DFT results

## InGaZnO4 (amorphous, low density, 5.53 g/cm³), O atom (neighbours Ga at 1.88 Å (which has 4 O), In at 2.04 Å (4 O), In at 2.07 Å (5 O); 2.35 Å from the defect) at an O vacancy (charge +2; the missing O was bonded to 2 In and 1 Ga; nearest metals In at 2.1 Å, In at 2.5 Å, Ga at 2.6 Å, Ga at 3.2 Å and Zn at 3.6 Å)
LAK on r²SCAN geometries results
remark: such values missed their lab check; a learned potential made the glass; includes a lasting rearrangement of the glass
¹⁷O QCC (C_Q): 5.47 MHz
electric field gradient asymmetry parameter: 0.86